Calculations on a defect pair of an interstitial potassium atom and a gallium dopant on a silicon site in quartz (O₂Si) (space group P3₂21, no. 154) (charge +1, spin 1/2, about C1 symmetry, nucleus: K with 8 O at 2.42 to 3.07 Å, part of the defect, 3.27 Å from the atom with the most spin) with HSE06 hybrid DFT (remark: HSE06, which gave the structure, may spread the hole too far) yield an e²qQ/h of ³⁹K of -5.58 MHz, a nuclear quadrupole coupling asymmetry η of 0.33 and a Voronoi atomic spin population ρ of -0.001 electrons.